Calculated properties

formula; system; functional; remark; result
the aqueous cleavage of the Si-N bond of Si(NH2)3-NH2 (a cluster model of silicon nitride) by F⁻; no further explicit waters, etchant at 1 mol/L, associative path; ωB97M-V/C-PCM//B3LYP-D4; "this method missed its lab check; the change with temperature is unreliable; with so few waters the barrier may be far off; ωB97M-V's Si-N barriers are far below those from measured etch rates"; log10 of the reaction rate per bond in 1/s from the Eyring equation at 80 °C with 1 M etchant -2.3
the aqueous oxidation of the Ge-Ge bond of GeH2(GeH3)-GeH3 (a cluster model of germanium) by H2O2; 3 further explicit waters, etchant at 1 mol/L, one-step oxidation; DLPNO-CCSD(T)/CBS//B3LYP-D4 plus ωB97M-V/SMD solvation; "this method missed its lab check; the change with temperature is unreliable; another saddle is lower in this method; ωB97M-V's barriers for Ge and SiGe are far above those from measured etch rates"; log10 of the reaction rate per bond in 1/s from the Eyring equation at 80 °C with 1 M etchant -16.4
breaking of the silicon-silicon bond in SiH(SiH3)2-SiH3 (a molecular model of silicon) by the OH⁻ ion in water; microsolvated by 4 extra waters, 1 mol/L etchant, associative route; LC-ωPBE-D3(BJ)/SMD//B3LYP-D4; "this method missed its lab check; the change with temperature is unreliable"; log10 of the reaction rate per bond in 1/s from the Eyring equation at 80 °C with 1 M etchant 0.3
aqueous HF2⁻ etching of the Si–Si bond in SiH2(NH2)-SiH3, a cluster model of Si-rich nitride; microsolvated by 3 extra waters, 1 mol/L etchant, associative route; LC-ωPBE-D3(BJ)/SMD//B3LYP-D4; "this method missed its lab check; the change with temperature is unreliable"; log10 of the reaction rate per bond in 1/s from the Eyring equation at 80 °C with 1 M etchant 5.2
Si–Si bond of the Si cluster SiH2(SiH3)–SiH3 oxidized by aqueous H2O2 in the presence of H3O⁺; one-step oxidation by 1 molar preassociated etchant with 3 added explicit waters; LC-ωPBE-D3(BJ)/SMD//B3LYP-D4; "this method missed its lab check; the change with temperature is unreliable"; log10(k_Eyring/s⁻¹) per bond at 80 °C with 1 mol/L pre-associated etchant -10.0
F⁻-induced Hf–O bond scission in the HfO2 model cluster Hf(OH)3-OHf(OH)3 in water; with 6 extra explicit water molecules and 1 M etchant, route where the new group first attaches to the metal; PBE0-D3(BJ)/SMD//B3LYP-D4; "this method missed its lab check; the change with temperature is unreliable; the metal has fewer neighbors than in many solids, so may react far more easily than its film; the metal may hold too few waters; ωB97M-V's barriers on metals are below measured ones; forms with a further bridge, which can be much lower, were left out"; log10 of the reaction rate per bond in 1/s from the Eyring equation at 80 °C with 1 M etchant 5.2
neutral hydrolysis in water of the Si–C linkage in Si(OH)3–CH2F (cluster model of a low-k film as made or after plasma exposure); microsolvated by 3 additional waters, in pure water, associative channel; r2SCAN-D4/SMD//B3LYP-D4; "this method missed its lab check; the change with temperature is unreliable"; "log10(k_Eyring/s⁻¹) per bond at 80 °C in pure water -12.9; log10(k_Eyring/s⁻¹) per bond at 160 °C in pure water -9.9"
Si–O bond cleavage in Si(OSiH3)F2-OSiH3 (a cluster model of SiO2) by OH⁻ in aqueous solution; microsolvated by 4 extra waters, 1 mol/L etchant, associative route; PBE0-D3(BJ)/SMD//B3LYP-D4; "this method missed its lab check; the change with temperature is unreliable"; log10 of the reaction rate per bond in 1/s from the Eyring equation at 80 °C with 1 M etchant 4.0
aqueous cleavage of the Hf-O bond in Hf(OH)3-OZr(OH)3 (cluster model of doped or mixed HfO2) by HF with H3O⁺; route starting with metal binding of the new group, in 1 M pre-associated etchant with 3 extra explicit solvent waters; LC-ωPBE-D3(BJ)/SMD//B3LYP-D4; "this method missed its lab check; the change with temperature is unreliable; the metal has fewer neighbors than in many solids, so may react far more easily than its film; the metal may hold too few waters; ωB97M-V's barriers on metals are below measured ones; forms with a further bridge, which can be much lower, were left out"; log10(k_Eyring/s⁻¹) per bond at 80 °C with 1 mol/L pre-associated etchant 4.1
aqueous cleavage of the Si-O bond of Si(CH=CH2)(CH3)2-OSiH3 (a cluster model of a silylated oxide or low-k film) by acid hydrolysis with H3O⁺; explicit solvation by 3 extra waters, 1 molar etchant, direct channel, not via an adduct; PBE0-D3(BJ)/SMD//B3LYP-D4; "this method missed its lab check; the change with temperature is unreliable; probably too high, as the hydronium must stay beside the bond"; "log10 of the reaction rate per bond in 1/s from the Eyring equation at 80 °C with 1 M etchant -2.5; log10 of the reaction rate per bond in 1/s from the Eyring equation at 160 °C with 1 M etchant -1.0"
aqueous cleavage of the Si-O bond of Si(OH)3-OSO2OH (a cluster model of SiO2 in sulfuric acid) by HO2⁻ (keeping its O-O bond); microsolvated by 3 extra waters, 1 mol/L etchant, associative route; r2SCAN-D4/SMD//B3LYP-D4; "this method missed its lab check; the change with temperature is unreliable"; log10 of the reaction rate per bond in 1/s from the Eyring equation at 80 °C with 1 M etchant 6.2
aqueous reaction between the HF2⁻ anion and SiH3-Br that breaks the Si–Br bond; microsolvated by 3 extra waters, 1 mol/L etchant, associative route; LC-ωPBE-D3(BJ)/SMD//B3LYP-D4; "this method missed its lab check; the change with temperature is unreliable; rough, as its top isn't a saddle"; log10 of the reaction rate per bond in 1/s from the Eyring equation at 80 °C with 1 M etchant 7.9
aqueous Si(OH)F2-OSiH3 + HF reaction (Si–O cleavage, SiO2 cluster model); microsolvated by 2 extra waters, 1 mol/L etchant, associative route; DLPNO-CCSD(T)/CBS//B3LYP-D4 plus ωB97M-V/SMD solvation; "this method missed its lab check; the change with temperature is unreliable"; log10 of the reaction rate per bond in 1/s from the Eyring equation at 80 °C with 1 M etchant 4.3
H3PO4 attack on a Ge(OH)2F-OSiH3 cluster representing oxidized SiGe with Ge–O bond rupture in aqueous medium; microsolvated by 3 extra waters, 1 mol/L etchant, associative route; ωB97M-V/C-PCM//B3LYP-D4; "this method missed its lab check; the change with temperature is unreliable"; log10 of the reaction rate per bond in 1/s from the Eyring equation at 80 °C with 1 M etchant 2.0
aqueous-phase oxidation of the Ge-Ge bond of Ge(GeH3)3-GeH3 (Ge cluster model) by PAA + HF; one-step oxidation by 1 molar preassociated etchant with 3 added explicit waters; LC-ωPBE-D3(BJ)/SMD//B3LYP-D4; "this method missed its lab check; the change with temperature is unreliable; B3LYP-D4 and ωB97M-V disagree, so the saddle may be misplaced; ωB97M-V's barriers for Ge and SiGe are far above those from measured etch rates"; log10(k_Eyring/s⁻¹) per bond at 80 °C with 1 mol/L pre-associated etchant -14.7
Si–O bond-breaking reaction of the SiO2 model cluster Si(OSiH3)2F-OSiH3 with AcOH in water; microsolvated by 3 extra waters, 1 mol/L etchant, associative route; LC-ωPBE-D3(BJ)/SMD//B3LYP-D4; "this method missed its lab check; the change with temperature is unreliable"; log10 of the reaction rate per bond in 1/s from the Eyring equation at 80 °C with 1 M etchant -0.7
the aqueous cleavage of the Si-O bond of Si(C(CH3)3)(OH)2-OSiH3 (a cluster model of a low-k film or a silane's monolayer) by water (helped by H3PO4); 3 further explicit waters, etchant at 1 mol/L, associative path; ωB97M-V/C-PCM//B3LYP-D4; "this method missed its lab check; the change with temperature is unreliable"; "log10 of the reaction rate per bond in 1/s from the Eyring equation at 80 °C with 1 M etchant -8.0; log10 of the reaction rate per bond in 1/s from the Eyring equation at 160 °C with 1 M etchant -6.1"
aqueous Si(OSiH3)(OH)2-OSiH3 + H3PO4 reaction (Si–O cleavage, SiO2 cluster model); without additional explicit water molecules, etchant 1 mol L⁻¹, associative route; LC-ωPBE-D3(BJ)/SMD//B3LYP-D4; "this method missed its lab check; the change with temperature is unreliable"; "log10 of the reaction rate per bond in 1/s from the Eyring equation at 80 °C with 1 M etchant 0.2; log10 of the reaction rate per bond in 1/s from the Eyring equation at 160 °C with 1 M etchant 0.6"
Si-O bond-breaking step in the wet etch of Si(CH3)2(OH)-OSiH3 (cluster model of an organosilicate low-k dielectric) by aqueous HF2⁻ with NH4⁺; 3 additional explicit water molecules, 1 M preassociated etchant, associative pathway; r2SCAN-D4/SMD//B3LYP-D4; "this method missed its lab check; the change with temperature is unreliable"; log10(k_Eyring/s⁻¹) per bond at 80 °C with 1 mol/L pre-associated etchant 0.9
aqueous-phase hydrolysis of the Si-Ge linkage by water in the Si(GeH3)(OH)2-GeH3 cluster representing SiGe; microsolvated by 3 additional waters, in pure water, associative channel; LC-ωPBE-D3(BJ)/SMD//B3LYP-D4; "this method missed its lab check; ωB97M-V's barriers for Ge and SiGe are far above those from measured etch rates"; log10(k_Eyring/s⁻¹) per bond at 25 °C in pure water -2.2
aqueous cleavage of the Al-O bond of [Al(OH)3-OSi(OH)3]⁻ (a cluster model of a silicate of Al) by water; hydrolysis pathway, in pure water, 3 extra water molecules treated explicitly; r2SCAN-D4/SMD//B3LYP-D4; "this method missed its lab check; the change with temperature is unreliable; the metal has fewer neighbors than in many solids, so may react far more easily than its film; the metal may hold too few waters; ωB97M-V's barriers on metals are below measured ones; forms with a further bridge, which can be much lower, were left out"; "log10(k_Eyring/s⁻¹) per bond at 80 °C in pure water 4.4; log10(k_Eyring/s⁻¹) per bond at 160 °C in pure water 4.3"